According to r2SCAN+rVV10, Cr substituting for Si in beta-Y2Si2O7 (space group C2/m) (10% Cr) has a total spin magnetic moment of the cell of 2 Bohr magnetons and a largest atomic spin magnetic moment of 1.466 Bohr magnetons.